We ran DFT-r2SCAN on KBrO₃ [R3m] and found that its volumetric mass density is 3.28 g/cm^3, its energy above the convex hull of competing phases is 145 meV per atom and its cohesive energy is 2.81 eV per atom. Experimentally, KBrO3 (R3m) has a density of 3270 kg/m³ (291 K).
When Al₃PS₃ [Pmm2] is calculated with optB86b-vdW, the enthalpy of formation is -0.99 eV per atom.